r²SCANh predicts that rhombohedral SnGeO3 (R-3, no. 148) (remark: doubtful: it includes the strain energy of another functional's geometry) has a ΔH_mix relative to Sn2O3 (R-3) and Ge2O3 (R-3) of 95.38 meV atom⁻¹.